Simulation summary

PET-OMAD-S (machine-learned potential) run on In8PN3As4 (space group R3m) finished: Voigt–Reuss–Hill shear modulus = 24.41 GPa, VRH Young's modulus = 65.55 GPa, second-order elastic constant C11 = 103.3 GPa, second-order elastic constant C12 = 48.64 GPa, second-order elastic constant C13 = 48.20 GPa, second-order elastic constant C33 = 130.8 GPa
HSE run on Sb, (10-11) slab, roughly 11 Å in thickness, outermost Sb sites occupied by Bi (remark: doubtful: a label or description may not fit the structure that was computed) finished: theoretical bandgap energy = 0.00 eV
GGA-PBE run on Ni3IrGe2Si2 (space group I4mm), neutral silicon-on-germanium antisite defect (6-fold site), 32-atom supercell, referenced to the pure elements finished: defect formation energy = -0.59 eV
GGA-PBEsol run on (100)-oriented KAg2SbTe4 surface (space group I-42m), 18.3 Å thick film finished: surface formation energy = 0.15 J/m^2
LDA run on LiC (space group Immm), (100) surface, 10.9 Å film finished: ionization potential (IP) = 6.22 eV
GGA-PBEsol run on (11-20)-oriented TaNbP2 surface (space group P-6m2), 8.2 Å thick film (remark: doubtful) finished: average DOS within approximately ±0.2 eV of the Fermi level = 0.472 states/eV per atom
GGA-PBE run on fcc Ru, substitutional zinc dopant, 1 in every 27 substituted finished: substitutional energy = 0.01 eV
HSEsol run on wurtzite CdSe (space group P63mc) finished: theoretical bandgap energy = 1.60 eV; vs experimental value: band gap 1.74 eV (hexagonal)